monoclinic YAlO3 in P2_1/m, No. 11 by r²SCAN => hole effective mass (harmonic mean over directions) 1.907 m_0
orthorhombic TaRuN2 in Pmma, No. 51 by MACE-MPA-0 (machine-learned potential) => lowest zone-centre optic mode frequency (negative when imaginary) -31.17 cm-1
rhombohedral InAu2Sb in R-3m, No. 166 by LDA (remark: doubtful: it relaxed to a cell whose proportions differ from the given one's by over 8%) => ΔH_f -0.01 eV atom⁻¹
Cr3Si in Pm-3n, -2.4% biaxial strain in the (001) plane by r²SCAN (remark: without LO-TO splitting) => highest phonon wavenumber at q = 0 (without LO–TO splitting) 473 cm-1
hexagonal MoN2 in P6_3/mmc, No. 194 by mBJ => calculated lowest direct bandgap 1.270 eV
tetragonal Na2CsNbO4 in I-42m, No. 121, biaxially strained by -2% in the (001) plane by vdW-DF3-opt2 => mean atomic volume 17.6 Å3/atom
In2GaP2As in P3m1 by r²SCAN => a-axis lattice constant 4.116 Å, lattice parameter c 10.14 Å, density ρ 4.871 g/cm^3, avg. NN distance r_NN 2.497 Å
rhombohedral Ir4Co in R-3m, No. 166 by PET-OMat-S (machine-learned potential) => bulk modulus B_0 295 GPa
tetragonal InAlPAs in P-4m2, No. 115 by PET-OMAD-S (machine-learned potential) => bulk modulus B_0 67 GPa
Ba2Zn2SiGe in P-6m2 by MACE-MPA-0 (machine-learned potential) (remark: without LO-TO splitting) => highest phonon wavenumber at q = 0 (without LO–TO splitting) 205 cm-1
tetragonal In5P4As in I-4m2, No. 119 by PET-OMAD-S (machine-learned potential) (remark: without LO-TO splitting) => highest phonon wavenumber at q = 0 (without LO–TO splitting) 324 cm-1
trigonal AlAsSiS in P3m1, No. 156 by rev-vdW-DF2 => lowest zone-centre optic mode frequency (negative when imaginary) 80.10 cm-1